First-principles data

According to HSE06 on r2SCAN geometries, interstitial O at the threading screw (c-type) dislocation in gallium nitride (GaN) (P6_3mc) (pure screw, b = [0001] along its own line, minimum-energy core found, single defect in a cell 10.4 Å long along the line) (remark: the same calculation in r2SCAN missed its lab check in Si; the core shifts or is rebuilt, so it depends on the defects' spacing) has an Eb to the dislocation (Eb > 0 attractive), EF − E_VBM = 1.36 eV of 4.22 eV and an Eb to the dislocation (Eb > 0 attractive), EF − E_VBM = 3.07 eV of 3.48 eV. According to HSE06 (partly with r2SCAN force constants) + T-matrix and Boltzmann transport, interstitial Fe in beta-Si3N4 (P63/m) (neutral, 2 unpaired electrons, 1e20 defects/cm³) (remark: the same calculation in r2SCAN missed its lab check; leaves out scattering by the defect's spin or reorientation; this method makes the pure crystal's conductivity far too high) has an avg. phonon-defect scattering rate (ΔIFC only, f = 2 THz) of 0.18 ns⁻¹, an avg. phonon-defect scattering rate (ΔIFC only, f = 3 THz) of 2.7 ns⁻¹, an avg. phonon-defect scattering rate (ΔIFC only, f = 4 THz) of 6.9 ns⁻¹, an avg. phonon-defect scattering rate (ΔIFC only, f = 6 THz) of 59 ns⁻¹, an avg. phonon-defect scattering rate (ΔIFC only, f = 8 THz) of 110 ns⁻¹ and an avg. phonon-defect scattering rate (ΔIFC only, f = 12 THz) of 110 ns⁻¹. At the hybrid DFT (HSE06) level, C(N)-O(N) in w-AlN (charge -1, spin 1/2, about Cs symmetry, nucleus: O with 4 Al at 1.84 to 2.03 Å, part of the defect, 2.02 Å from the atom with the most spin) (remark: this charge is never the stable one) shows a ¹⁷O Fermi contact term of -221 MHz, a ¹⁷O anisotropic HFCC A_aniso (A∥ = A_iso + 2A_aniso) of -10.2 MHz, an eQV_zz/h at the ¹⁷O nucleus of -0.39 MHz, an asymmetry parameter η of 0.42, a spin density integrated over the atom's Voronoi cell of 0.104 electrons and a Ns↑ − Ns↓ in the atom's PAW sphere of 0.023 electrons. At the LDA on PBEsol geometries level, Ni48Al12O40 (amorphous) (quenched melt, initial moments set parallel) (remark: its elements have begun to separate, so it may depend on the cell's size; a learned potential made the glass) shows a mean on-site moment magnitude of 0.21 μB and a maximum local moment size of 0.99 μB. At the HSE06 ΔSCF on r2SCAN geometries level, C on O's site next to Sn on Ga's site in β-Ga2O3 (C2/m) (charge -1, on the O site with 4 Ga at 1.87 to 2.07 Å and the Ga site with 6 O at 1.94 to 2.07 Å, atom: C with 3 Ga at 1.88 to 1.97 Å and 1 Sn at 2.06 Å, part of the defect) (remark: such values missed their lab check) shows a C 1s core-level shift with respect to the carbon interstitial in the +4 charge state of -11.72 eV. According to harmonic transition-state theory on rev-vdW-DF2, the reaction Al(CH3)3* → Al(CH3)2* + CH3* on Al-terminated γ-TiAl(110) precovered with 6.6 I per nm² (slab cell with a surface area of 1.37 nm²) (remark: this method missed its lab check on clean surfaces' barriers; the surface itself rearranges; the saddle has no imaginary mode on a rigid slab; the layer rearranges into a higher form than its reference, and a lower one may exist; may include a further rebuilding of the surface; getting through the layer probably has a higher barrier; may be too fast, as any rise to the separated fragments isn't counted) has a lg(k_fwd/s⁻¹) at 200 °C of -9.1, a lg(k_fwd/s⁻¹) at 300 °C of -5.9 and a lg(k_fwd/s⁻¹) at 400 °C of -3.7. At the HSE06 (partly with r2SCAN force constants) + T-matrix level, a F(O) center in monoclinic O2Zr (P2_1/c) (O site with CN = 3, net defect charge +1 e) (remark: not checked against measurements; the defect's scattering is probably a little low; a charged defect's resonance can depend on the cell's size; the host's anharmonic force constants fit less well than usual) shows a lowest frequency of resonant phonon scattering, identified from phase shifts, sharp or broad of 9.8 THz. According to optB86b-vdW on r2SCAN geometries, Ti solute in intermetallic RhAl (Pm-3m) (chemical-potential range limited by precipitation of the pure elements or by vacancies forming spontaneously, without other compounds as competing phases) (remark: the same calculation in r2SCAN missed its lab check) has an equilibrium activation energy for diffusion by the Al vacancy mechanism, relative to its most stable site (Rh-rich limit) of 2.61 eV and an equilibrium activation energy for diffusion by the Al vacancy mechanism, relative to its most stable site (Al-rich limit) of 4.34 eV. At the rev-vdW-DF2 level, the reaction HfCp2Cl2(g) + SiCl4(g) + 8 H2(g) → HfSi(s) + 5 C2H4(g) + 6 HCl(g) (remark: this method missed its lab check, putting depositions too far uphill) shows an electronic energy of reaction of 6.37 eV, a ΔG at 200 °C with each gas at 1 bar of 5.29 eV, a ΔG at 300 °C with each gas at 1 bar of 4.93 eV and a ΔG at 400 °C with each gas at 1 bar of 4.60 eV. According to r2SCAN on HSE06 geometries, Bi on Si's site in Si2N2O (Cmc21) (charge -2, spin 1/2, about C1 symmetry, nucleus: Bi with 1 O at 2.08 Å and 1 N at 2.24 Å, part of the defect and with the most spin) (remark: this charge is never the stable one) has a spin density integrated over the atom's Voronoi cell of 0.540 electrons. According to rev-vdW-DF2, subsurface O interstitial in Pd(111) (weakest-bound of 9 O_ads per cell (15.1 nm⁻²) taken to its lowest-energy site with depth between 2.15 and 4.3 Å, the rest remaining O_ads) (remark: this method missed its lab check on pure metals; metastable, as a structure with a displaced host atom lies over 1 eV lower; reference state: metastable, as a structure with a displaced host atom lies over 1 eV lower) has a relative energy vs. surface O of -0.41 eV. According to DFT (r2SCAN), vacancy-mediated migration of Si in zirconium boride (ZrB2) (P6/mmm) (substituting for Zr, as a complex with a vacant Zr site) (remark: this method missed its lab check; may not be converged with the cell's size) has a diffusion activation energy at constant vacancy concentration of 3.32 eV. At the r2SCAN with half a core hole level, an O atom (neighbours Ga at 1.91 Å (which has 4 O), Zn at 2.02 Å (4 O), In at 2.16 Å (6 O), In at 2.37 Å (6 O)) in amorphous oxide with a metal composition of In:Ga:Zn = 3:2:1 (sample 7, generated by quenching, no defect introduced, smeared by 1 eV, energy axis anchored to the peak position measured for ZnO) (remark: not checked against measurements; a learned potential made the glass) shows a σ_peak (O K-edge absorption, 1st of 3 peaks) of 1.30 Mb, a maximum cross-section σ_max of O K-edge absorption peak 2 of 3 of 0.86 Mb and an O K-edge absorption cross section at the 3rd of 3 peaks of 0.71 Mb. At the LAK ΔSCF on r2SCAN geometries level, a Zn atom (neighbours O at 1.99, 1.99, 2.12 and 2.41 Å; H at 1.69 Å; nearest metal In at 2.97 Å; 1.69 Å from the defect) at interstitial H (charge -1; as H on metal; nearest metals Zn at 1.7 Å, Zn at 1.9 Å, In at 2.3 Å, Zn at 2.5 Å and Zn at 3.1 Å) in amorphous oxide with a metal composition of In:Ga:Zn = 5:1:6 (remark: not checked against measurements; a learned potential made the glass; usually not the lowest form at this charge; includes a lasting rearrangement of the glass; without the cell's charged background, about 0.2 eV higher per unit of positive charge) shows a core-electron binding energy shift ΔCEBE of Zn 2p from the Zn mean in the defect-free film of 0.09 eV. According to DFT (r2SCAN), an ordered alloy with Sn on 1 of 8 In sites in InP (F-43m) (neutral In7SnP8 cell of symmetry F-43m, in tension along [111], other stresses relaxed) (remark: on a coarse k-mesh that may miss the band edges) has an Eg at the highest stress reached in r2SCAN (highest filled to lowest empty state, 0 if the impurity supplies carriers) of 0.00 eV. At the DFT (r2SCAN) level, In replacing Cu at the (112)[1-10] STGB in θ-CuAl2 (solute on the Cu site 1.5 Å away from the interface plane, boundary area of 0.83 nm² per solute atom) (remark: not checked against measurements) shows a bulk-to-segregation-site energy difference for the solute, substitutional in bulk CuAl2 as reference (negative = exothermic segregation) of -0.29 eV. At the HISS level, an As dangling bond (backed by two Ga and one As) with added F near the interface of Al2O3 on As-terminated GaAs(001) (bottom As-terminated (001) GaAs/Al2O3 interface #2, site 1.2 Å into GaAs) (remark: one site in one model; the site was built around H, so may be tight; a lower structure may be missing; the passivant doesn't stay bonded at the defect; the defect moves or rebonds away from this site; not checked against measurements) shows a dissociation energy for release of a free F atom, defect charge q = -1 in both initial and final states of 3.55 eV and a F binding energy Eb (free-atom reference, EF at the GaAs VBM, positive = bound) of 4.33 eV. According to LAK on r2SCAN geometries, an O atom (bonded to 1 In and 2 Ga; 2.70 Å from the defect) at an O vacancy holding one H (charge +1; as H on metal; the missing O was bonded to 4 In; nearest metals In at 2.2 Å, In at 2.2 Å, In at 2.4 Å, In at 2.6 Å and In at 3.6 Å) in amorphous indium gallium oxide with an atomic In:Ga ratio of 2:1 (remark: such values missed their lab check; a learned potential made the glass) has a ¹⁷O NMR quadrupolar coupling parameter C_Q of 5.25 MHz. At the RPBE//rev-vdW-DF2 level, SiH3Cl* → SiH3* + Cl* over Si-terminated tetragonal MoSi2(112) in the presence of 2.4 (CH3)3CN per nm² (slab cell with a surface area of 1.65 nm²) (remark: the barrier may be too low, as DFT didn't follow the whole path) shows an Ea,rev (from separately adsorbed products) of 1.83 eV and a saddle-point energy with respect to the gaseous reactant of 1.85 eV. According to r2SCAN+rVV10, the band of the Si-O stretch of OH bonded to Si (mixed with the motion of the slab's own bonds; bend of OH bonded to Si; 6 modes per cell) at the reacting site after the step O-SiMe3* + WF6 → O-WF5* + SiMe3F (earlier: SiMe3(NMe2) binds at O-H and loses NMe2 as HNMe2) on alpha-cristobalite SiO2 (101) surface carrying 4.9 × 10¹⁴ single silanols/cm² (1.6 nm² per periodic cell) (remark: such values missed their lab check in r2SCAN+rVV10; the product may have lower forms) has a lower end of the band's harmonic frequency range of 946 cm^-1 and a position of the band's highest-lying mode in the harmonic approximation of 990 cm^-1. According to transition-state theory on r2SCAN+rVV10, the Ru monomer at an A step (square microfacet) on Au(111) (remark: this method missed its lab check on barriers; the adatom is metastable, as it's lower once it enters or rearranges the surface) has an interlayer mass-transport rate per path, hopping mechanism, downward, at 25 °C of 340 s⁻¹, an interlayer mass-transport rate per path, hopping mechanism, downward, at 100 °C of 33000 s⁻¹, an interlayer mass-transport rate per path, hopping mechanism, downward, at 250 °C of 6.2e+06 s⁻¹ and an interlayer mass-transport rate per path, hopping mechanism, downward, at 400 °C of 1.1e+08 s⁻¹. At the DFT-PBEsol level, Al-doped polar orthorhombic ZrO2 (Pca2₁) with Al on 12.5% of cation sites and charge-compensating vacancies on 3.12% of O sites (epitaxially strained to the (001) plane of the polar phase at 0% biaxial strain, in its own lowest-energy orientation, single Zr28Al4O62 SQS) (remark: not checked against measurements; the best-oriented polar phase is strongly distorted) shows a relative phase energy with the monoclinic film taken as zero of 33.0 meV per formula unit. According to TASK, intermetallic Lu2Au2In (P4/mbm) (remark: not checked against measurements; the lattice has imaginary phonons at 295 K in one or more functionals) has a ρ₀λ product along a (constant mean free path approximation) of 24.2 ×10⁻¹⁶ Ω m², a c-axis ρ₀λ figure of merit in the constant-mean-free-path approximation of 8.73 ×10⁻¹⁶ Ω m² and a direction-averaged ρ₀λ product (constant mean free path approximation) of 15.2 ×10⁻¹⁶ Ω m². According to HSE06-D3(BJ) on r2SCAN+rVV10 geometries, a parallel bilayer of GaSe-type AlSe on GaSe in AbbA CaaC stacking (site order bottom to top, uppercase = anion, coherently strained layers) (remark: not checked against measurements) has a dipole potential step (upper vacuum relative to lower vacuum) of 30.2 mV.